## monoclinic zinc diarsenide, (110) surface plane, top layer 2 Zn, then As, from the bulk band edges
HSE06 results
VBM depth below vacuum: 4.70 eV

## ScCu2O4 (I41/a), (211) surface plane, top layer Cu, then O, from the bulk band edges
r2SCAN results
VBM depth below vacuum: 5.09 eV

## CsTh2(PO4)3 (C2/c), (20-1) surface, ending in O over O and O, from the bulk band edges
r2SCAN results
VBM depth below vacuum: 7.21 eV

## NaUO5B (Pbcm), (100) surface plane, top layer Na, then O, from the bulk band edges
HSE06 results
VBM depth below vacuum: 7.09 eV